Crystal; System; Theory; Remark; log10 of the net rate per site in s⁻¹ at 150 °C, for this reaction in the absence of competing ones; log10 of the net rate per site in s⁻¹ at 250 °C, for this reaction in the absence of competing ones; log10 of the net rate per site in s⁻¹ at 350 °C, for this reaction in the absence of competing ones
O-terminated TiN(111) with 1 ML O on the sites of the next N layer and H on 1/3 of the O atoms; "reaction O-H* + HfCl4 → O-HfCl3* + HCl at a full inhibitor layer of 3-hexyne (bound by hexyne + H* → C6H11*; 3.1 per nm²), supercell area 1.62 nm², p_gas = 10 Pa"; transition-state theory on optB88-vdW//r2SCAN+rVV10; "not checked against measurements; from a constrained structure, not a true saddle; the separated products may be too high; the true top may be higher; with estimated vibrations"; -15.1; -12.6; -10.8
wurtzite CoO(0001) with 5.7 bridging OH per nm² (a model of cobalt's native oxide); "reaction Ru(tmm)(CO)3 → C7H5O3Ru* + H* (by C-H scission, and then H2O leaves to the gas; Ru(tmm)(CO)3 = tricarbonyl(trimethylenemethane)ruthenium) at a full inhibitor layer of 3-hexyne (bound by hexyne + H* → C6H11*; 2.8 per nm²), less one molecule per cell,, 1.40 nm² cell, gas at 10 Pa"; transition-state theory on r2SCAN+rVV10; "not checked against measurements; from a constrained structure, not a true saddle; the highest top is that of the by-product's leaving; the true top may be higher; with estimated vibrations"; -15.8; -12.9; -11.0
bare Cu(111); "reaction Ru(PhEt)(Et-chd) → Ru(PhEt)* + Et-chd* (Ru(PhEt)(Et-chd) = (1-ethyl-1,4-cyclohexadiene)(ethylbenzene)ruthenium) at a full inhibitor layer of aniline (bound by aniline → C6H6N* + ½ H2; 5.4 per nm²), 1.48 nm² cell, gas at 10 Pa"; transition-state theory on rev-vdW-DF2//r2SCAN+rVV10; "not checked against measurements; a surface atom is drawn up, over an unknown barrier; from a constrained structure, not a true saddle; the final products' energy is unknown; with estimated vibrations"; -36.6; -29.5; -24.7
clean (0001) facet of Ru; "reaction HfCl4 → HfCl3* + Cl* at a full inhibitor layer of butyltrihydroxysilane (bound by Si(nBu)(OH)3 → SiC4H11O3* + ½ H2; 5.1 per nm²), supercell area 1.57 nm², p_gas = 10 Pa"; transition-state theory on r2SCAN+rVV10; "not checked against measurements; from a constrained structure, not a true saddle; the inhibitors move aside, over an unknown barrier; the product can fall back, so it assumes a further step that takes 1 s; the top may be a constrained point on the way into the layer; the top of the way in, as none of the reaction's own was located; with estimated vibrations"; -5.3; -6.8; -7.8